First-principles data

ordered Hf0.75Zr0.25S1.5Se0.5 [Pm], +4.5% equibiaxial strain in (001), other strain components zero by r²SCAN+rVV10 -> effective mass of electrons 0.68 m0
HfZrSnS6 [P3m1], -2% biaxial strain in the (0001) plane by PBE+D3(BJ) -> out-of-plane strain normal to (0001) 0.952 %
BaSrHf2O6 [Fm-3m] by r2SCAN meta-GGA -> effective mass of electrons 0.49 m0
Al5P2As3 [R3m] by GFN1-xTB (tight binding) -> lowest ω_opt(Γ) (< 0 if imaginary) 41.06 cm-1
WN [C2/m] by DFT (PBE) -> shortest W–X distance (X any atom) 2.072 Å
β-Si3N4, initial space group P63/m by DFT (PBE) -> theoretical band-gap energy 4.34 eV; vs lab value: Si3N4 (amorphous): band gap 5.0 eV (stoichiometric)
In4TeSeS2 [P3m1] by PBE+D3(BJ) -> bulk modulus B 27 GPa
TiNbCSi [R3m] by MACE-MPA-0 (machine-learned potential) -> bulk modulus B 163 GPa